Calculated properties

Crystal & Case & Method & Remark & Resonance frequency for phonon scattering [THz] \\
\hline
beta-SiC & Ca dopant on a Si site (Ca$_\text{Si}$), charge +1, 3 unpaired electrons & r2SCAN + T-matrix & not checked against measurements; the defect's scattering is probably a little low; a weak resonance can come from the cell's size; leaves out scattering by the defect's spin or reorientation & 2.3 \\